Simulation summary

Within transition-state theory on optB88-vdW//r2SCAN+rVV10, the reaction O-H* + AlMe2(OiPr) → O-AlMe2* + iPrOH (AlMe2(OiPr) = isopropoxodimethylaluminium) at a full inhibitor layer of (dimethylamino)trimethylsilane (bound by SiMe3(NMe2) + H* → SiC3H9* + C2H7N; 2.7 per nm²) on amorphous Al2O3 film surface with an areal OH density of 7.2/nm² (A = 1.11 nm², P = 10 Pa) (remark: not checked against measurements; from a constrained structure, not a true saddle; one patch of a glass that a learned potential made; the slab has a lower form; the top may be a constrained point on the way into the layer; with estimated vibrations) is found to have an activation energy for reaction out of the adsorbed state from the Arrhenius equation at 250 °C of 0.95 eV, a log10 of the first-order rate constant for reaction of the adsorbed species, in s⁻¹, at 250 °C of 3.9, a log10 of the back-reaction rate constant in s⁻¹ at 250 °C of 2.2 and a log10 γ (γ = reaction probability per collision) at 250 °C of -6.7.

The reaction O-H* + MoO2Br2 → O-MoO2Br* + HBr at a full inhibitor layer of (dimethylamino)trimethylsilane (bound by SiMe3(NMe2) + H* → SiC3H9* + C2H7N; 2.8 per nm²) on amorphous SiO2 film surface with an areal OH density of 4.1/nm² (A = 1.45 nm², P = 10 Pa) was studied in transition-state theory on rev-vdW-DF2//r2SCAN+rVV10 (remark: not checked against measurements; one patch of a glass that a learned potential made; the slab has a lower form; with estimated vibrations), where its activation energy for reaction out of the adsorbed state from the Arrhenius equation at 400 °C equals 1.37 eV, its log10 of the first-order rate constant for reaction of the adsorbed species, in s⁻¹, at 400 °C equals 1.7, its log10 of the back-reaction rate constant in s⁻¹ at 400 °C equals 5.9 and its log10 γ (γ = reaction probability per collision) at 400 °C equals -13.6.

Within transition-state theory on r2SCAN+rVV10, the reaction HfCp(OMe)3 → C8H13HfO3* + H* (by C-H scission; HfCp(OMe)3 = (cyclopentadienyl)trimethoxohafnium) at a full inhibitor layer of bis(dimethylamino)dimethylsilane (bound by SiMe2(NMe2)2 → SiC6H17N2* + ½ H2; 1.9 per nm²), less one molecule per cell, on bare Ru(0001) slab (A = 1.57 nm², P = 10 Pa) (remark: not checked against measurements; with estimated vibrations) is found to have an activation energy for reaction out of the adsorbed state from the Arrhenius equation at 250 °C of 0.55 eV, a log₁₀ of the Arrhenius prefactor for the surface reaction starting from the adsorbed state, in s⁻¹, at 250 °C of 13.1, a log10 of the first-order rate constant for reaction of the adsorbed species, in s⁻¹, at 250 °C of 7.8, a log10 of the back-reaction rate constant in s⁻¹ at 250 °C of 6.6 and a log10 γ (γ = reaction probability per collision) at 250 °C of 0.0.

The reaction Mo(NtBu)2(NMe2)2 → Mo(NtBu)2(NMe2)* + NMe2* (Mo(NtBu)2(NMe2)2 = bis(tert-butylimido)bis(dimethylamido)molybdenum) at a full inhibitor layer of butylphosphonic acid (bound by BuPO3H2 → PC4H10O3* + ½ H2; 5.9 per nm²) on bare Mo(110) slab (A = 1.54 nm², P = 10 Pa) was studied in transition-state theory on optB88-vdW//r2SCAN+rVV10 (remark: not checked against measurements; a structure isn't fully relaxed; a surface atom is drawn up, over an unknown barrier; an inhibitor lifts off the surface, over an unknown barrier; from a constrained structure, not a true saddle; includes a rearrangement of the surface; its electronic state is in doubt; the inhibitors move aside, over an unknown barrier; with estimated vibrations), where its activation energy for reaction out of the adsorbed state from the Arrhenius equation at 250 °C equals 4.15 eV, its log10 of the first-order rate constant for reaction of the adsorbed species, in s⁻¹, at 250 °C equals -31.5 and its log10 γ (γ = reaction probability per collision) at 250 °C equals -44.3.

The reaction SiHCl3 → SiHCl2* + Cl* on clean p(2×2)-reconstructed Si(100) surface with asymmetric dimers (A = 1.18 nm², P = 10 Pa) was studied in transition-state theory on rev-vdW-DF2//r2SCAN+rVV10 (remark: this method missed its lab check on sticking probabilities; a lower path may exist), where its activation energy for reaction out of the adsorbed state from the Arrhenius equation at 250 °C equals 0.19 eV, its log10 of the first-order rate constant for reaction of the adsorbed species, in s⁻¹, at 250 °C equals 10.0, its log10 of the back-reaction rate constant in s⁻¹ at 250 °C equals -7.4 and its log10 γ (γ = reaction probability per collision) at 250 °C equals -2.7.

Within transition-state theory on ωB97M-V//r2SCAN+rVV10, the reaction O-H* + MoCp2H2 → O-MoH2(C5H5)* + CpH (MoCp2H2 = bis(cyclopentadienyl)dihydridomolybdenum) on hydroxylated monoclinic ZrO2(-111), with 4.5 bridging OH per nm² (1.33 nm² cell, gas at 10 Pa) (remark: r2SCAN+rVV10 missed its lab check on sticking probabilities; includes a rearrangement of the surface; its electronic state is in doubt) is found to have an activation energy for reaction out of the adsorbed state from the Arrhenius equation at 250 °C of 1.96 eV and a log10 of the first-order rate constant for reaction of the adsorbed species, in s⁻¹, at 250 °C of -6.2.

Within transition-state theory on HSE06-D3(BJ)//r2SCAN+rVV10, the reaction [C4H12NSi]H* + HfCl4 → [C4H12NSi]HfCl3* + HCl at a full inhibitor layer of bis(dimethylamino)dimethylsilane (bound by SiMe2(NMe2)2 + 2 H* → SiC4H13N* + C2H7N; 2.0 per nm²) on amorphous WO3 with 4.1 OH/nm² (model of the native oxide on W) (A = 1.46 nm², P = 10 Pa) (remark: not checked against measurements; from a constrained structure, not a true saddle; one patch of a glass that a learned potential made; other bonds change too; the products lie above the transition state; the reference layer relaxed to a lower form; with estimated vibrations) is found to have an activation energy for reaction out of the adsorbed state from the Arrhenius equation at 250 °C of 1.08 eV, a log10 of the first-order rate constant for reaction of the adsorbed species, in s⁻¹, at 250 °C of 2.7 and a log10 γ (γ = reaction probability per collision) at 250 °C of -4.7.

The reaction MoCl5 → MoCl4* + Cl* at a full inhibitor layer of trimethoxy(phenyl)silane (bound by SiPh(OMe)3 → SiC8H11O2* + CH3O*; 1.1 per nm²), less one molecule per cell, on bare TiN(100) (1.78 nm² cell, gas at 10 Pa) was studied in transition-state theory on r2SCAN+rVV10 (remark: not checked against measurements; with estimated vibrations), where its activation energy for reaction out of the adsorbed state from the Arrhenius equation at 400 °C equals 0.92 eV, its log₁₀ of the Arrhenius prefactor for the surface reaction starting from the adsorbed state, in s⁻¹, at 400 °C equals 13.2, its log10 of the first-order rate constant for reaction of the adsorbed species, in s⁻¹, at 400 °C equals 6.3, its log10 of the back-reaction rate constant in s⁻¹ at 400 °C equals 5.2 and its log10 of the site-normalised forward rate (s⁻¹) at 400 °C, reverse step neglected equals 4.1.

Within transition-state theory on rev-vdW-DF2//r2SCAN+rVV10, the reaction Mo(CO)6 → Mo(CO)5* + CO* at a full inhibitor layer of octylphosphonic acid (bound by OctPO3H2 → PC8H18O3* + ½ H2; 5.4 per nm²), less one molecule per cell, on bare W(110) (1.48 nm² cell, gas at 10 Pa) (remark: not checked against measurements; from a constrained structure, not a true saddle; the inhibitors move aside, over an unknown barrier; the reference layer relaxed to a lower form; the top may be a constrained point on the way into the layer; with estimated vibrations) is found to have an activation energy for reaction out of the adsorbed state from the Arrhenius equation at 250 °C of 4.25 eV, a log10 of the first-order rate constant for reaction of the adsorbed species, in s⁻¹, at 250 °C of -28.9 and a log10 γ (γ = reaction probability per collision) at 250 °C of -42.4.

Within transition-state theory on ωB97M-V//r2SCAN+rVV10, the reaction NH2* + Hhfac → hfac* + NH3 (Hhfac = hexafluoroacetylacetone (enol)) on amorphous Si3N4 with surface densities of 4.3 NH2 and 4.3 NH per nm² (A = 1.16 nm², P = 10 Pa) (remark: r2SCAN+rVV10 missed its lab check on sticking probabilities; a lower path may exist; its edge-sharing tetrahedra may be unusually reactive; one patch of a glass that a learned potential made; the slab has a lower form) is found to have an activation energy for reaction out of the adsorbed state from the Arrhenius equation at 250 °C of 0.77 eV, a log10 of the first-order rate constant for reaction of the adsorbed species, in s⁻¹, at 250 °C of 5.4, a log10 of the back-reaction rate constant in s⁻¹ at 250 °C of 4.3 and a log10 γ (γ = reaction probability per collision) at 250 °C of -5.3.

The reaction Hf(NMe2)4 → Hf(NMe2)3* + NMe2* (Hf(NMe2)4 = tetrakis(dimethylamido)hafnium) on bare amorphous HfO2 (1.19 nm² cell, gas at 10 Pa) was studied in transition-state theory on rev-vdW-DF2//r2SCAN+rVV10 (remark: this method missed its lab check on sticking probabilities; one patch of a glass that a learned potential made; other bonds change too; the adsorbed molecule has a nearly broken bond), where its activation energy for reaction out of the adsorbed state from the Arrhenius equation at 250 °C equals 0.35 eV and its log10 of the first-order rate constant for reaction of the adsorbed species, in s⁻¹, at 250 °C equals 10.0.

Within transition-state theory on HSE06-D3(BJ)//r2SCAN+rVV10, the reaction Ru(EtCp)* + H2 → RuH(EtCp)* + H* (with that H on an atom that held the fragment) on amorphous Ta2O5 with 4.7 OH per nm², carrying the product of O-H* + Ru(EtCp)2 → O-Ru(EtCp)* + EtCpH (1.27 nm² cell, gas at 10 Pa) (remark: not checked against measurements; one patch of a glass that a learned potential made; the adsorbed molecule has a nearly broken bond; the slab has a lower form) is found to have an activation energy for reaction out of the adsorbed state from the Arrhenius equation at 250 °C of 1.23 eV, a log10 of the first-order rate constant for reaction of the adsorbed species, in s⁻¹, at 250 °C of 1.1 and a log10 of the site-normalised forward rate (s⁻¹) at 250 °C, reverse step neglected of -5.1.

Within transition-state theory on optB88-vdW//r2SCAN+rVV10, the reaction Si-H* + MoOCl4 → Si-(MoOCl4·H)* on (0001) face of 4H-SiC with a single hydrogen atom on every outermost silicon (A = 0.98 nm², P = 10 Pa) (remark: r2SCAN+rVV10 missed its lab check on sticking probabilities; an electron probably moves on adsorption; on the hexagonally stacked one of this polytype's two terraces) is found to have an activation energy for reaction out of the adsorbed state from the Arrhenius equation at 250 °C of 1.56 eV, a log10 of the first-order rate constant for reaction of the adsorbed species, in s⁻¹, at 250 °C of -3.4 and a log10 of the site-normalised forward rate (s⁻¹) at 250 °C, reverse step neglected of -11.6.

The reaction Ge-H* + PCl3 → Ge-Cl* + PHCl2 on H-passivated Ge(100)-2×1 with each dimer atom bonded to one H (A = 1.28 nm², P = 10 Pa) was studied in transition-state theory on optB88-vdW//r2SCAN+rVV10 (remark: r2SCAN+rVV10 missed its lab check on sticking probabilities), where its activation energy for reaction out of the adsorbed state from the Arrhenius equation at 250 °C equals 0.94 eV, its log10 of the first-order rate constant for reaction of the adsorbed species, in s⁻¹, at 250 °C equals 3.7, its log10 of the back-reaction rate constant in s⁻¹ at 250 °C equals -1.0 and its log10 γ (γ = reaction probability per collision) at 250 °C equals -9.6.

The reaction Ru(EtCp)2 → C14H17Ru* + H* (by C-H scission; Ru(EtCp)2 = bis(ethylcyclopentadienyl)ruthenium) on bare Cu(111) (0.88 nm² cell, gas at 10 Pa) was studied in transition-state theory on optB88-vdW//r2SCAN+rVV10 (remark: r2SCAN+rVV10 missed its lab check on sticking probabilities; crowded by its periodic images; with estimated vibrations), where its activation energy for reaction out of the adsorbed state from the Arrhenius equation at 250 °C equals 1.16 eV, its log10 of the first-order rate constant for reaction of the adsorbed species, in s⁻¹, at 250 °C equals 1.2, its log10 of the back-reaction rate constant in s⁻¹ at 250 °C equals 5.7 and its log10 γ (γ = reaction probability per collision) at 250 °C equals -4.9.

Within transition-state theory on r2SCAN+rVV10, the reaction O-H* + Hf(NMe2)4 → O-Hf(NMe2)3* + HNMe2 (Hf(NMe2)4 = tetrakis(dimethylamido)hafnium) at a full inhibitor layer of aniline (bound by aniline + OH* → C6H6N* + H2O; 2.7 per nm²), less one molecule per cell, on amorphous TiO2 film surface with an areal OH density of 4.1/nm² (A = 1.46 nm², P = 10 Pa) (remark: not checked against measurements; from a constrained structure, not a true saddle; one patch of a glass that a learned potential made; with estimated vibrations) is found to have an activation energy for reaction out of the adsorbed state from the Arrhenius equation at 250 °C of 0.84 eV, a log₁₀ of the Arrhenius prefactor for the surface reaction starting from the adsorbed state, in s⁻¹, at 250 °C of 13.1, a log10 of the first-order rate constant for reaction of the adsorbed species, in s⁻¹, at 250 °C of 5.0, a log10 of the back-reaction rate constant in s⁻¹ at 250 °C of -2.1 and a log10 γ (γ = reaction probability per collision) at 250 °C of 0.0.